Calculated properties

compound	symmetry	case	theory	remark	d_min(Br–Al), q = +2 [Å]	distance of the Br atom from the lattice site, charge +2 [Å]	d_min(Br–Al), q = +1 [Å]	distance of the Br atom from the lattice site, charge +1 [Å]	d_min(Br–Al), q = 0 [Å]	distance of the Br atom from the lattice site, charge 0 [Å]
cubic GaAl3P4	P-43m	Br on the P site (BrP), an ordered alloy	DD-RSH-CAM	this charge state isn't settled	2.64	0.04	2.62	0.06	2.57	0.03